r²SCAN+D4 run on CuTaTe₃ [#62] finished: crystal density = 7.88 g cm⁻³, formation energy ΔE_cp relative to the most competing phases = 16 meV per atom, Fermi-level density of states = 0.14 per eV per atom
r²SCAN+rVV10 run on Rb₂SiTeO₆ [#163] finished: crystal density = 4.84 g cm⁻³, formation energy ΔE_cp relative to the most competing phases = 93 meV per atom, cohesive energy (E_coh) = 4.55 eV per atom
r²SCAN+D3 run on CuNCl [#164] finished: crystal density = 3.38 g cm⁻³
PBEsol run on Cs₃AgC₄ [#119] finished: crystal density = 3.80 g cm⁻³